Compound  System  Method  Remark  Vertical emission energy for radiative hole capture at charge state 0 [eV]  Vertical valence-band-to-defect transition energy, initial charge +1 [eV]
monoclinic hafnium dioxide  nearest-neighbor Hᵢ–Sn_{Hf} pair, M_tot = 0 μ_B at q = +1, M_tot = 1 μ_B at q = 0  HSE06  one charge is never the lowest (negative U); the host also self-traps holes; such energies were too low in their lab check  3.10  5.59